Relaxed structures from a DFT study of Ge on Al's site at the Sb core of the 30° Shockley partial in AlSb (F-43m)

They can include metastable forms and reference structures, such as a clean host or a free molecule. Learned potentials proposed many of the starting structures, and made any amorphous part.

The defect in the dipole's cell (Al287GeSb288, charge -3), relaxed in r2SCAN:
576
Lattice="23.3494 -21.4254 1.0394 22.1577 21.4254 -0.9375 0 0 17.4789" pbc="T T T"
Sb 13.617 10.236 -0.404
Al 16.157 11.122 -0.266
Al 31.307 11.171 -0.328
Sb 18.742 6.682 -0.22
Sb 26.323 6.675 -0.183
Al 21.268 7.565 -0.182
Al 28.836 7.569 -0.241
Sb 21.242 10.24 -0.192
Sb 28.805 10.239 -0.241
Al 23.768 11.132 -0.184
Sb 16.186 13.806 -0.236
Al 18.725 14.693 -0.155
Al 26.296 14.709 -0.169
Al 26.395 4.002 -0.126
Sb 23.774 13.805 -0.139
Sb 18.788 17.369 -0.059
Sb 26.333 17.377 -0.077
Al 21.328 18.277 -0.025
Al 14.138 -3.16 0.223
Al 29.273 -3.124 0.245
Sb 31.917 -7.574 0.42
Sb 11.709 -4.222 0.426
Sb 34.466 -3.915 0.412
Al 11.7 -6.841 0.452
Al 34.448 -6.622 0.521
Sb 9.148 -7.603 0.656
Al 6.686 -3.1 0.808
Al 37.026 -3.069 0.91
Al 4.364 0.431 1.104
Sb 6.841 -0.451 1.159
Sb 44.861 -0.467 1.188
Al 42.377 0.445 1.242
Sb 37.189 -0.407 1.367
Sb 4.633 3.108 1.359
Al 7.23 3.897 1.5
Sb 7.264 6.61 1.542
Al 37.582 4.082 1.614
Sb 37.626 6.743 1.649
Sb 10.392 -0.598 1.714
Al 9.804 7.509 1.709
Sb 12.452 3.023 1.837
Sb 35.073 3.261 1.806
Al 32.594 7.63 1.799
Sb 32.579 10.286 1.825
Al 12.346 11.155 1.757
Al 14.96 3.98 1.94
Sb 14.918 6.666 1.86
Sb 30.102 6.683 1.935
Sb 17.436 10.239 1.931
Al 30.164 4.008 2
Sb 22.542 6.677 2.01
Al 17.449 7.559 1.951
Al 25.061 7.569 2.002
Sb 25.033 10.242 1.996
Al 19.969 11.127 1.99
Al 27.551 11.145 1.952
Sb 19.984 13.803 2.033
Sb 27.553 13.814 1.996
Sb 32.742 -0.456 2.114
Al 12.81 0.351 2.134
Sb 20.093 3.115 2.052
Sb 27.66 3.108 2.063
Al 22.609 4.002 2.069
Al 22.514 14.7 2.055
Al 25.09 18.283 2.132
Sb 17.783 -0.455 2.216
Sb 25.31 -0.463 2.208
Al 20.27 0.444 2.203
Al 27.817 0.434 2.173
Sb 22.561 17.373 2.152
Sb 20.399 -18.299 2.401
Al 22.927 -17.4 2.375
Sb 23 -14.721 2.447
Sb 20.479 -7.577 2.444
Al 22.998 -6.693 2.436
Sb 15.393 -4.034 2.422
Sb 22.937 -4.019 2.355
Al 17.887 -3.128 2.353
Al 25.457 -3.135 2.369
Al 17.981 -13.805 2.5
Al 25.534 -13.835 2.468
Sb 25.556 -11.155 2.484
Sb 17.985 -11.136 2.517
Al 20.503 -10.25 2.474
Al 28.095 -10.283 2.546
Sb 28.081 -7.6 2.5
Al 15.436 -6.702 2.5
Sb 30.568 -4.02 2.473
Al 10.438 -3.157 2.524
Al 33.093 -3.081 2.527
Al 12.955 -10.301 2.638
Sb 12.951 -7.656 2.638
Al 30.612 -6.7 2.579
Al 35.053 0.721 2.615
Sb 33.173 -11.207 2.691
Sb 35.718 -7.567 2.737
Al 7.903 -6.672 2.863
Al 38.266 -6.709 2.978
Sb 7.923 -4.01 2.958
Sb 38.323 -4.028 3.07
Al 40.886 -3.149 3.175
Sb 3.05 -0.462 3.25
Al 0.571 0.448 3.309
Sb 41.135 -0.479 3.409
Al 38.645 0.396 3.508
Ge 8.36 0.163 3.568
Sb 8.509 2.96 3.696
Sb 38.801 3.098 3.749
Sb 11.082 6.573 3.915
Al 36.374 7.623 3.854
Al 11.072 3.847 3.966
Al 33.873 4.187 4.001
Sb 33.836 6.825 3.991
Al 13.606 7.532 4.021
Sb 13.616 10.234 3.966
Al 31.32 11.164 4.03
Sb 18.737 6.675 4.15
Al 28.842 7.58 4.124
Sb 28.81 10.249 4.124
Al 16.153 11.127 4.105
Sb 16.176 13.814 4.138
Sb 16.275 3.108 4.159
Sb 31.431 3.109 4.171
Al 18.797 3.998 4.218
Al 26.392 4.002 4.241
Sb 26.329 6.676 4.184
Al 21.263 7.561 4.188
Sb 21.241 10.236 4.176
Al 23.766 11.131 4.184
Sb 23.773 13.803 4.227
Al 18.718 14.695 4.221
Al 26.295 14.71 4.195
Al 31.524 0.412 4.323
Sb 23.884 3.108 4.265
Sb 18.772 17.372 4.325
Sb 26.332 17.377 4.287
Sb 13.983 -0.474 4.413
Sb 21.539 -0.454 4.398
Sb 29.027 -0.464 4.402
Al 16.465 0.436 4.361
Al 24.041 0.435 4.384
Al 21.312 18.279 4.352
Sb 19.153 -4.016 4.549
Al 21.661 -3.126 4.528
Sb 24.169 -18.298 4.555
Al 19.147 -17.403 4.601
Al 26.721 -17.406 4.58
Al 21.742 -13.829 4.637
Sb 24.268 -7.587 4.632
Al 19.212 -6.687 4.628
Sb 26.738 -4.032 4.578
Al 14.108 -3.143 4.595
Al 29.261 -3.128 4.623
Sb 19.221 -14.723 4.669
Sb 26.794 -14.725 4.654
Al 29.352 -13.879 4.747
Sb 21.759 -11.15 4.657
Sb 29.374 -11.182 4.742
Al 24.286 -10.265 4.664
Al 16.726 -10.245 4.71
Sb 16.702 -7.578 4.685
Al 26.797 -6.708 4.667
Sb 11.628 -4.064 4.746
Sb 14.219 -11.148 4.813
Sb 31.922 -7.575 4.787
Al 11.667 -6.717 4.795
Sb 34.483 -3.916 4.776
Al 31.91 -10.277 4.851
Al 34.453 -6.625 4.887
Sb 9.153 -7.603 5.008
Al 6.675 -3.079 5.2
Al 35.111 0.721 5.23
Al 37.065 -3.104 5.259
Al 4.246 0.465 5.475
Sb 44.807 -0.463 5.584
Al 42.315 0.442 5.648
Sb 6.662 -0.452 5.66
Sb 37.419 -0.477 5.718
Sb 4.622 3.125 5.726
Al 7.232 3.908 5.845
Sb 7.258 6.618 5.903
Al 37.608 4.082 5.952
Sb 37.637 6.742 6.014
Sb 35.117 3.237 6.13
Al 9.803 7.506 6.067
Al 12.345 11.156 6.126
Sb 10.211 -0.577 6.247
Sb 12.436 3.035 6.209
Sb 14.913 6.663 6.231
Al 32.589 7.647 6.202
Sb 32.576 10.303 6.208
Al 14.95 3.976 6.313
Al 30.155 4.017 6.336
Sb 30.098 6.692 6.304
Al 17.445 7.555 6.32
Sb 17.435 10.236 6.298
Al 27.546 11.134 6.321
Sb 20.089 3.113 6.422
Sb 27.653 3.11 6.432
Al 22.606 3.997 6.44
Sb 22.539 6.672 6.379
Al 25.059 7.564 6.369
Sb 25.028 10.236 6.364
Al 19.969 11.123 6.358
Sb 19.986 13.798 6.399
Sb 27.541 13.8 6.362
Al 22.515 14.698 6.421
Sb 32.96 -0.395 6.467
Sb 22.564 17.371 6.517
Al 25.089 18.288 6.491
Sb 17.747 -0.452 6.564
Sb 25.283 -0.466 6.595
Al 12.633 0.363 6.574
Al 20.246 0.44 6.559
Al 27.778 0.436 6.571
Al 22.913 -17.399 6.746
Sb 22.932 -4.021 6.729
Al 17.87 -3.123 6.72
Al 25.451 -3.137 6.741
Sb 20.383 -18.302 6.774
Sb 22.996 -14.72 6.817
Al 25.531 -13.832 6.836
Al 20.504 -10.25 6.845
Sb 20.478 -7.577 6.817
Al 22.996 -6.694 6.808
Sb 15.373 -4.023 6.789
Sb 30.595 -3.998 6.837
Al 17.987 -13.801 6.866
Sb 25.558 -11.151 6.853
Sb 17.987 -11.132 6.888
Al 28.098 -10.276 6.909
Sb 28.092 -7.59 6.866
Al 15.426 -6.689 6.868
Al 30.625 -6.685 6.945
Al 10.38 -3.113 6.944
Al 33.124 -3.047 6.884
Al 12.942 -10.257 6.997
Sb 12.923 -7.599 6.976
Sb 33.173 -11.21 7.058
Sb 35.714 -7.567 7.11
Al 7.896 -6.713 7.219
Sb 7.904 -4.066 7.314
Al 38.26 -6.705 7.36
Sb 38.304 -4.021 7.469
Al 40.865 -3.139 7.559
Sb 3.003 -0.458 7.633
Al 0.544 0.455 7.688
Sb 41.045 -0.461 7.831
Al 8.25 0.319 7.776
Al 38.545 0.472 7.965
Sb 8.511 3.018 8.054
Sb 38.785 3.147 8.133
Al 36.372 7.621 8.215
Al 11.079 3.88 8.334
Al 33.871 4.065 8.344
Sb 11.082 6.595 8.288
Sb 33.86 6.735 8.348
Sb 13.618 10.239 8.336
Al 13.609 7.539 8.391
Al 31.311 11.176 8.403
Sb 16.272 3.106 8.528
Sb 31.396 3.136 8.529
Sb 18.735 6.676 8.519
Al 28.836 7.573 8.497
Sb 21.24 10.236 8.546
Sb 28.807 10.244 8.495
Al 16.157 11.123 8.473
Sb 16.185 13.806 8.505
Al 31.61 0.472 8.609
Sb 23.882 3.106 8.636
Al 18.792 3.998 8.587
Al 26.393 4.002 8.613
Sb 26.323 6.675 8.556
Al 21.262 7.56 8.557
Al 23.765 11.13 8.554
Sb 23.772 13.804 8.597
Al 18.725 14.693 8.586
Al 26.295 14.709 8.562
Sb 29.105 -0.455 8.735
Al 16.453 0.432 8.727
Sb 18.785 17.368 8.684
Sb 26.33 17.379 8.651
Al 21.324 18.276 8.72
Sb 13.969 -0.467 8.78
Sb 21.506 -0.456 8.767
Al 24.011 0.432 8.76
Sb 24.163 -18.293 8.922
Al 26.713 -17.397 8.945
Sb 19.138 -4.016 8.916
Sb 26.75 -4.025 8.943
Al 21.649 -3.128 8.898
Al 19.147 -17.396 8.979
Sb 19.22 -14.718 9.041
Sb 26.79 -14.718 9.025
Al 21.743 -13.827 9.01
Sb 21.764 -11.149 9.027
Al 24.291 -10.263 9.033
Sb 24.275 -7.586 8.999
Al 19.202 -6.688 8.996
Al 26.804 -6.704 9.033
Al 14.093 -3.133 8.968
Al 29.275 -3.124 8.984
Al 29.346 -13.865 9.104
Sb 29.371 -11.171 9.108
Al 16.718 -10.248 9.078
Sb 16.689 -7.579 9.052
Sb 11.616 -4.061 9.129
Sb 14.203 -11.139 9.169
Al 31.909 -10.275 9.216
Sb 31.918 -7.574 9.157
Al 11.664 -6.709 9.169
Sb 34.466 -3.916 9.151
Al 34.448 -6.623 9.259
Sb 9.151 -7.599 9.379
Al 6.691 -3.124 9.54
Al 37.026 -3.069 9.651
Al 4.301 0.456 9.805
Sb 6.763 -0.459 9.856
Sb 44.835 -0.47 9.965
Al 42.358 0.446 10.002
Sb 37.19 -0.408 10.11
Sb 4.625 3.127 10.085
Al 7.215 3.96 10.197
Sb 7.254 6.656 10.266
Al 37.582 4.081 10.353
Sb 37.627 6.742 10.384
Al 9.805 7.524 10.438
Sb 35.073 3.262 10.545
Al 32.595 7.635 10.537
Al 12.349 11.16 10.496
Sb 12.44 3.043 10.575
Sb 14.916 6.668 10.601
Sb 32.577 10.292 10.56
Sb 10.256 -0.577 10.7
Al 14.954 3.981 10.683
Al 30.165 4.011 10.737
Sb 22.537 6.671 10.749
Sb 30.104 6.687 10.672
Al 17.447 7.558 10.691
Al 25.056 7.562 10.741
Sb 17.437 10.24 10.67
Sb 25.026 10.234 10.734
Al 19.97 11.127 10.729
Al 27.544 11.132 10.689
Sb 27.539 13.798 10.73
Sb 20.084 3.11 10.79
Sb 27.662 3.108 10.801
Al 22.603 3.996 10.809
Sb 19.988 13.805 10.772
Al 22.519 14.701 10.793
Sb 17.723 -0.452 10.942
Sb 25.315 -0.464 10.94
Sb 32.743 -0.456 10.852
Al 20.227 0.438 10.934
Al 27.82 0.435 10.908
Sb 22.572 17.376 10.891
Al 25.104 18.288 10.865
Al 12.66 0.375 10.959
Sb 20.394 -18.299 11.144
Al 22.92 -17.396 11.118
Sb 22.938 -4.021 11.09
Al 17.862 -3.123 11.092
Al 25.458 -3.137 11.106
Sb 22.998 -14.718 11.19
Al 17.982 -13.805 11.238
Al 25.532 -13.832 11.21
Sb 25.556 -11.153 11.226
Al 20.504 -10.252 11.212
Sb 20.48 -7.579 11.179
Sb 28.082 -7.597 11.238
Al 15.421 -6.69 11.239
Al 23 -6.695 11.174
Sb 15.363 -4.023 11.159
Sb 30.57 -4.02 11.212
Sb 17.986 -11.136 11.252
Al 28.093 -10.278 11.28
Al 30.613 -6.7 11.317
Al 10.38 -3.113 11.329
Al 33.093 -3.081 11.266
Sb 33.174 -11.197 11.429
Al 12.939 -10.252 11.366
Sb 12.914 -7.591 11.353
Al 35.053 0.722 11.355
Sb 35.719 -7.564 11.477
Al 7.895 -6.725 11.589
Al 38.268 -6.707 11.719
Sb 7.909 -4.077 11.677
Sb 38.323 -4.026 11.812
Al 40.886 -3.149 11.919
Sb 3.083 -0.456 12.002
Al 8.204 0.389 12.011
Al 0.593 0.448 12.064
Sb 41.126 -0.479 12.168
Al 38.638 0.397 12.257
Sb 8.493 3.062 12.398
Sb 38.8 3.099 12.489
Al 36.371 7.629 12.581
Al 11.075 3.89 12.687
Al 33.872 4.189 12.74
Sb 11.082 6.603 12.658
Sb 33.834 6.828 12.73
Sb 13.619 10.241 12.707
Al 13.612 7.54 12.762
Al 16.157 11.131 12.844
Al 31.321 11.153 12.772
Sb 16.271 3.103 12.899
Sb 31.431 3.11 12.909
Sb 18.735 6.673 12.89
Sb 26.329 6.674 12.923
Al 21.262 7.559 12.927
Al 28.841 7.577 12.863
Sb 21.241 10.235 12.915
Sb 28.808 10.246 12.864
Al 23.766 11.13 12.924
Sb 16.18 13.817 12.878
Al 26.301 14.705 12.935
Sb 23.884 3.106 13.002
Al 18.795 3.995 12.959
Al 26.393 4 12.979
Sb 23.777 13.804 12.967
Al 18.723 14.697 12.961
Sb 26.342 17.377 13.026
Sb 21.542 -0.457 13.111
Sb 29.027 -0.465 13.139
Al 16.445 0.43 13.119
Al 24.044 0.433 13.11
Al 31.523 0.413 13.06
Sb 18.78 17.374 13.065
Al 21.322 18.28 13.091
Sb 13.95 -0.483 13.173
Sb 24.172 -18.296 13.293
Al 19.146 -17.402 13.344
Al 26.724 -17.406 13.317
Sb 19.152 -4.019 13.275
Sb 26.739 -4.033 13.316
Al 21.66 -3.128 13.26
Sb 19.221 -14.722 13.409
Sb 26.794 -14.724 13.396
Al 21.742 -13.829 13.38
Sb 21.761 -11.15 13.397
Al 24.287 -10.265 13.406
Al 16.726 -10.248 13.443
Sb 16.701 -7.583 13.412
Sb 24.269 -7.588 13.371
Al 19.211 -6.69 13.36
Al 26.799 -6.71 13.408
Al 14.101 -3.148 13.353
Al 29.262 -3.128 13.361
Al 29.344 -13.857 13.479
Sb 29.371 -11.165 13.481
Sb 14.214 -11.14 13.527
Sb 31.922 -7.571 13.528
Sb 11.608 -4.047 13.516
Sb 34.482 -3.914 13.516
Al 31.911 -10.271 13.591
Al 11.654 -6.709 13.556
Al 34.454 -6.622 13.627
Sb 9.148 -7.614 13.751
Al 6.713 -3.149 13.906
Al 37.063 -3.103 14
Al 35.105 0.723 13.97
Sb 6.886 -0.48 14.159
Al 4.4 0.443 14.183
Sb 44.829 -0.464 14.333
Al 42.331 0.444 14.394
Sb 37.409 -0.475 14.463
Sb 4.644 3.12 14.458
Al 7.221 3.971 14.572
Sb 7.259 6.662 14.638
Al 37.606 4.085 14.688
Sb 37.634 6.745 14.744
Al 9.809 7.523 14.814
Sb 12.42 3.043 14.942
Sb 35.115 3.239 14.869
Al 32.587 7.644 14.944
Al 12.349 11.162 14.867
Sb 14.912 6.658 14.972
Sb 30.097 6.69 15.043
Sb 17.436 10.235 15.037
Sb 32.574 10.299 14.953
Al 14.954 3.969 15.053
Al 30.154 4.015 15.075
Sb 22.541 6.673 15.117
Al 17.445 7.554 15.06
Al 25.06 7.562 15.108
Sb 25.025 10.233 15.104
Al 19.97 11.123 15.098
Al 27.544 11.125 15.062
Sb 19.991 13.8 15.139
Sb 27.534 13.79 15.108
Sb 32.955 -0.395 15.207
Sb 20.096 3.113 15.159
Sb 27.653 3.109 15.171
Al 22.611 3.999 15.178
Al 22.522 14.699 15.162
Al 25.109 18.287 15.236
Sb 17.802 -0.46 15.274
Sb 25.282 -0.467 15.327
Al 20.286 0.442 15.282
Al 27.777 0.434 15.308
Sb 22.577 17.373 15.255
Al 12.722 0.398 15.371
Sb 20.389 -18.3 15.515
Al 22.922 -17.401 15.489
Al 22.996 -6.694 15.545
Sb 15.396 -4.045 15.519
Sb 22.933 -4.021 15.463
Al 17.888 -3.13 15.453
Al 25.452 -3.138 15.478
Sb 22.999 -14.721 15.559
Al 17.986 -13.802 15.604
Al 25.534 -13.834 15.581
Sb 25.559 -11.153 15.596
Sb 17.987 -11.134 15.623
Al 20.504 -10.25 15.583
Sb 20.478 -7.578 15.551
Sb 28.091 -7.591 15.609
Al 15.437 -6.71 15.603
Sb 30.593 -3.998 15.577
Al 33.123 -3.046 15.624
Al 12.948 -10.286 15.725
Al 28.098 -10.278 15.657
Sb 12.938 -7.636 15.701
Al 30.624 -6.684 15.686
Sb 33.175 -11.197 15.801
Al 10.411 -3.314 15.797
Sb 35.716 -7.562 15.85
Al 7.891 -6.743 15.965
Al 38.262 -6.702 16.099
Sb 7.886 -4.096 16.071
Sb 38.306 -4.02 16.207
Al 40.867 -3.137 16.296
Sb 10.471 -0.712 16.261
Sb 3.121 -0.46 16.352
Al 0.632 0.446 16.405
Al 8.062 0.391 16.428
Sb 41.043 -0.459 16.566
Al 38.544 0.476 16.703
Sb 8.492 3.048 16.768
Sb 38.784 3.151 16.871
Sb 11.079 6.59 17.031
Al 36.374 7.609 16.952
Al 11.083 3.873 17.084
Al 33.869 4.063 17.084
Sb 33.859 6.731 17.088
Al 13.608 7.535 17.133
Sb 16.289 3.108 17.267
Sb 31.394 3.135 17.269
Al 18.805 4.006 17.325
Al 31.605 0.471 17.35
Sb 23.885 3.106 17.376
Sb 14.148 -0.483 17.486
Sb 21.523 -0.456 17.502
Sb 29.099 -0.455 17.476
Al 16.595 0.443 17.458
Al 24.023 0.433 17.498
Al 21.659 -3.128 17.635
Sb 24.183 -18.298 17.661
Al 19.149 -17.395 17.718
Al 26.734 -17.413 17.691
Al 21.742 -13.827 17.749
Sb 24.273 -7.584 17.739
Al 19.208 -6.692 17.734
Sb 19.152 -4.02 17.652
Sb 26.747 -4.025 17.683
Sb 19.219 -14.716 17.78
Sb 26.799 -14.73 17.765
Sb 21.762 -11.148 17.767
Al 16.721 -10.257 17.817
Al 24.289 -10.262 17.774
Sb 16.698 -7.589 17.79
Al 26.803 -6.704 17.776
Al 29.353 -13.876 17.866
Sb 14.209 -11.155 17.904
Sb 29.373 -11.18 17.857
Al 31.909 -10.275 17.962
